DFT results

low-density a-InGaZnO4 model with ρ = 4.75 g·cm⁻³, O atom (bonded to 1 In and 3 Zn; 3.46 Å from the defect) at an O vacancy holding two H (charge +2; as one H on metal and a hydroxyl; the missing O was bonded to 2 In, 1 Ga and 1 Zn; nearest metals Zn at 2.0 Å, Ga at 2.1 Å, In at 2.6 Å, In at 2.7 Å and Ga at 3.3 Å) | r²SCAN (remark: such values missed their lab check; a learned potential made the glass) | C_Q(¹⁷O): -1.68 MHz | quadrupole asymmetry parameter η: 0.39